Computed values

compound, symmetry, case, expt., theory, result
YAl2Si2, No. 164, -, -, SCAN, density of states within about 0.2 eV of the Fermi level 0.305 states/eV per atom
C40 VSi2, No. 180, (0001) plane strained biaxially by +1%, -, PBEsol, "density of states within about 0.2 eV of the Fermi level 0.575 states/eV per atom; energy relative to the unstrained cell 3.144 meV/atom; mean in-plane stress, positive in tension 4.122 GPa"
Ba2TiTaO6, No. 123, -, -, PBEsol, density of states within about 0.2 eV of the Fermi level 0.215 states/eV per atom
MnCoPt4Al2, No. 166, -, -, LDA, density of states within about 0.2 eV of the Fermi level 0.985 states/eV per atom; spin polarisation near the Fermi level -55.99 %; largest spin moment on one atom 3.542 μB
KLaV2O6, No. 123, -, -, WC, density of states within about 0.2 eV of the Fermi level 0.312 states/eV per atom; largest spin moment on one atom 0.799 μB
Si5C4Ge, R3m, -, -, r2SCAN+rVV10, density of states within about 0.2 eV of the Fermi level 0.175 states/eV per atom
Sr2FeVO6, No. 123, -, -, PBEsol, density of states within about 0.2 eV of the Fermi level 0.266 states/eV per atom; spin polarisation near the Fermi level -32.80 %; largest spin moment on one atom 2.642 μB
SnReSe4, No. 187, with the lattice vectors of SnReS4, -, LDA, density of states within about 0.2 eV of the Fermi level 0.683 states/eV per atom
beta′-AgZn, Pm-3m, "+2% uniaxial strain along [111], other dimensions held", -, LDA, "density of states within about 0.2 eV of the Fermi level 0.240 states/eV per atom; mean Fermi velocity 14.65 10⁵ m/s; energy relative to the unstrained cell 3.846 meV/atom; uniaxial stress, positive in tension 4.235 GPa"
Mo, No. 229, -, "shear modulus 122 GPa (298 K), Young's modulus 329 GPa (fibre), C11 463.7 GPa (single crystal, 273 K), C12 176 GPa (bcc)", r2SCAN, density of states within about 0.2 eV of the Fermi level 0.564 states/eV per atom; mean Fermi velocity 8.389 10⁵ m/s; shear modulus (Hill average) 128.3 GPa; Young's modulus (Hill average) 332.9 GPa; elastic constant C11 496.9 GPa; elastic constant C12 163.4 GPa
TaCoMo, No. 156, -, -, SCAN, density of states within about 0.2 eV of the Fermi level 0.927 states/eV per atom; mean Fermi velocity 3.984 10⁵ m/s; spin polarisation near the Fermi level 0.57 %; largest spin moment on one atom 1.958 μB
W4Te3S5, -, "2D sheet, biaxial strain ε_∥ = -0.75%", -, PBEsol, "density of states within about 0.2 eV of the Fermi level 0.256 states/eV per atom; energy relative to the unstrained cell 1.973 meV/atom; mean in-plane stress, positive in tension -1.074 N/m"
GaPNSb, No. 156, with the lattice vectors of GaBNSb, -, PBEsol, density of states within about 0.2 eV of the Fermi level 0.301 states/eV per atom; mean Fermi velocity 5.490 10⁵ m/s
ZrTiN2, No. 166, -, -, WC, density of states within about 0.2 eV of the Fermi level 0.389 states/eV per atom; mean Fermi velocity 6.910 10⁵ m/s
MoCSi, I4mm, "+3% biaxial strain in the (001) plane, other dimensions held", -, PBEsol, "density of states within about 0.2 eV of the Fermi level 0.464 states/eV per atom; mean Fermi velocity 4.059 10⁵ m/s; energy relative to the unstrained cell 23.59 meV/atom; mean in-plane stress, positive in tension 10.24 GPa"
A15 Nb3Si, No. 223, -, -, rSCAN, density of states within about 0.2 eV of the Fermi level 1.206 states/eV per atom